Relaxed structures from a DFT study of a free-standing (001) film of 2 cation layers cut from polar orthorhombic (Pca21) HfO2; polar axis c, with 1 × (OH⁻ added on the positive face and H⁺ added on the negative face) per 26 Å² cell

They can include metastable forms, forms that only their symmetry keeps from distorting, and reference structures, such as a clean host or a free molecule. Many lattices were held, and may come from another functional. Learned potentials proposed many of the starting structures, and made any amorphous part.

A film (2 H, 4 Hf and 9 O atoms), relaxed in r2SCAN+rVV10:
15
Lattice="5.0147 0 0 0 5.2247 0 0 0 20.8" pbc="T T F"
H 1.586 1.134 7.001
O 1.818 0.549 7.72
O 0.253 3.316 8.739
Hf 1.077 5.022 9.333
O 4.346 0.674 9.575
Hf 4.059 2.571 10.049
O 2.522 3.889 10.437
O 2.14 1.343 10.667
O 0.068 4.105 11.313
Hf 3.433 0.086 11.787
O 4.631 1.756 11.936
Hf 1.468 2.724 12.07
O 2.58 4.02 13.034
O 2.261 1.278 13.302
H 1.875 0.55 13.799
